Computed values

When gaseous Zr(SH)2 (name: bis(sulfanyl)zirconium) is calculated with ωB97X-D3(BJ) (remark: a ground state's spin is unsure), the zero-point energy is 0.451 eV, the lowest harmonic wavenumber is 71 cm-1 and the highest harmonic wavenumber is 2643 cm-1.
When gaseous AsF2Br⁻ (doublet, anion of: bromodifluoroarsine) is calculated with ωB97X-D3(BJ), the zero-point energy is 0.109 eV.
When gaseous FeI3⁺ (quintet, rearranged, cation of: iron triiodide) is calculated with ωB97X-D3(BJ), the zero-point energy is 0.053 eV.
When gaseous AlH(NMe3)⁺ (doublet, cation of: hydrido(trimethylamine)aluminium) is calculated with ωB97X-D3(BJ), the zero-point energy is 3.535 eV.
We ran ωB97X-D3(BJ) on gaseous B(OMe)2⁻ (singlet, anion of: dimethoxoboron) and found that its zero-point energy is 2.345 eV.
We ran ωB97X-D3(BJ) on gaseous Ru(NH2)3⁺ (singlet, cation of: triamidoruthenium) (remark: a ground state's spin is unsure) and found that its zero-point energy is 2.173 eV.
When gaseous SiPh(OMe)2 (name: dimethoxo(phenyl)silicon) is calculated with ωB97X-D3(BJ), the zero-point energy is 4.831 eV.
We ran ωB97X-D3(BJ) on gaseous Os(OH)4⁺ (doublet, cation of: tetrahydroxoosmium) and found that its zero-point energy is 1.562 eV.
We ran ωB97X-D3(BJ) on gaseous Hf(SiMe3)(OMe)3⁻ (doublet, anion of: trimethoxo(trimethylsilyl)hafnium) (remark: the ion is at best metastable) and found that its zero-point energy is 6.342 eV.
We ran ωB97X-D3(BJ) on gaseous GeMeF (name: fluoro(methyl)germanium) and found that its zero-point energy is 1.011 eV, its lowest harmonic wavenumber is 76 cm-1 and its highest harmonic wavenumber is 3151 cm-1.
When gaseous RuCl3(OH)⁻ (quartet, anion of: trichloro(hydroxo)ruthenium) is calculated with ωB97X-D3(BJ), the zero-point energy is 0.466 eV, the lowest harmonic wavenumber is 44 cm-1 and the highest harmonic wavenumber is 3853 cm-1.
When gaseous SiHBrI2⁺ (doublet, rearranged, cation of: bromodiiodosilane) is calculated with ωB97X-D3(BJ), the zero-point energy is 0.327 eV, the lowest harmonic wavenumber is 82 cm-1 and the highest harmonic wavenumber is 2352 cm-1.
We ran ωB97X-D3(BJ) on gaseous VBr3⁺ (doublet, cation of: vanadium tribromide) and found that its zero-point energy is 0.089 eV.
We ran ωB97X-D3(BJ) on gaseous CH2SiH3⁺ (singlet, rearranged, cation of: silylmethyl radical) and found that its zero-point energy is 1.408 eV, its lowest harmonic wavenumber is 64 cm-1 and its highest harmonic wavenumber is 3174 cm-1.
We ran ωB97X-D3(BJ) on gaseous WS2 (name: tungsten disulfide) (remark: a ground state's spin is unsure) and found that its zero-point energy is 0.082 eV.
When gaseous InMeCl (name: chloro(methyl)indium) is calculated with ωB97X-D3(BJ), the zero-point energy is 0.978 eV, the lowest harmonic wavenumber is 74 cm-1 and the highest harmonic wavenumber is 3201 cm-1.
When gaseous MoCp2(OMe) (name: bis(cyclopentadienyl)(methoxo)molybdenum) is calculated with ωB97X-D3(BJ), the zero-point energy is 5.791 eV.
We ran ωB97X-D3(BJ) on gaseous Rh(O2CH) (name: (formato)rhodium) and found that its zero-point energy is 0.630 eV, its lowest harmonic wavenumber is 212 cm-1 and its highest harmonic wavenumber is 3055 cm-1.
We ran ωB97X-D3(BJ) on gaseous RhCp(chd)⁺ (doublet, cation of: (1,3-cyclohexadiene)(cyclopentadienyl)rhodium) and found that its zero-point energy is 5.768 eV.
We ran ωB97X-D3(BJ) on gaseous ZrF(NH2) (name: amidofluorozirconium) (remark: a ground state's spin is unsure) and found that its zero-point energy is 0.695 eV, its lowest harmonic wavenumber is 133 cm-1 and its highest harmonic wavenumber is 3635 cm-1.
When gaseous HfF2(OH)⁻ (singlet, anion of: difluoro(hydroxo)hafnium) is calculated with ωB97X-D3(BJ), the zero-point energy is 0.397 eV, the lowest harmonic wavenumber is 78 cm-1 and the highest harmonic wavenumber is 3759 cm-1.
When gaseous SnMeI3 (name: triiodo(methyl)tin) is calculated with ωB97X-D3(BJ), the zero-point energy is 1.051 eV, the lowest harmonic wavenumber is 53 cm-1 and the highest harmonic wavenumber is 3191 cm-1.
We ran ωB97X-D3(BJ) on gaseous RuBr2(CO)2⁺ (doublet, cation of: dibromodicarbonylruthenium) (remark: a ground state's spin is unsure) and found that its zero-point energy is 0.520 eV, its lowest harmonic wavenumber is 54 cm-1 and its highest harmonic wavenumber is 2288 cm-1.
We ran ωB97X-D3(BJ) on gaseous YBr⁻ (doublet, anion of: yttrium monobromide) and found that its zero-point energy is 0.013 eV and its harmonic wavenumber is 215 cm-1.